DFT results

formula  symmetry  system  functional  remark  result
Mg2CdH6  Fm-3m  constrained to the Mg2FeH6 lattice  r²SCAN  -  mean distance to the nearest neighbour 1.946 Å; mean distance from the Cd site to its 6 nearest neighbours 1.861 Å
pyrite-type PbO2  Pa-3  -1% biaxial strain in the (001) plane  r²SCAN  -  energy relative to the unstrained cell 1.999 meV/atom; mean in-plane stress, positive in tension -2.283 GPa
HgPbSe2  P-4m2  -  r²SCAN  -  computed band gap 0.80 eV
BaV3O8  C2/m  +2% biaxial strain in the (001) plane  r²SCAN  -  density of states within about 0.4 eV of the Fermi level 0.170 states/eV per atom; spin polarisation near the Fermi level 98.30 %; largest spin moment on one atom 0.908 μB; energy relative to the unstrained cell 3.731 meV/atom; mean in-plane stress, positive in tension 2.117 GPa
Sr2CaIrS6  P21/c  -  HSE  -  computed band gap 0.00 eV
MoNi2Ag  P4/mmm  -  HSE  -  density of states within about 0.2 eV of the Fermi level 0.432 states/eV per atom; mean Fermi velocity 6.727 10⁵ m/s
Zr3PdNi3Bi4  Pm  -  r²SCAN  -  volume 20.9 Å³/atom
RbHgTlCl6  P312  -  GGA-PBEsol  -  bulk modulus 15 GPa
ZnSnSe  P3m1  -  r²SCAN  -  volume 22.5 Å³/atom
SnTe2  P63mc  -  LDA  doubtful: it includes the strain energy of another functional's geometry  formation energy -0.09 eV/atom
Ca2LaInS4  Imma  ordered Imma structure with 46% unlike-atom pairs  HSE  doubtful: it includes the strain energy of another functional's geometry  energy relative to the P2/m order 0.369 meV/atom
FeCoPd4Ni10  C2/m  -1% uniaxial strain along [010]  PET-OMat-S (machine-learned potential)  -  volume 12.2 Å³/atom
TaFeSb  P63mc  -  SCAN+rVV10  -  formation energy 0.00 eV/atom
CuCo7  P-6m2  -  r²SCAN  -  density of states within about 0.2 eV of the Fermi level 0.711 states/eV per atom; spin polarisation near the Fermi level -64.31 %; largest spin moment on one atom 1.885 μB
HfMoVS6  P312  -  rev-vdW-DF2  -  net magnetic moment 0.05 μB/atom
Ba4PtTeI2  P2/m  -  GGA-PBEsol  -  volume 40.3 Å³/atom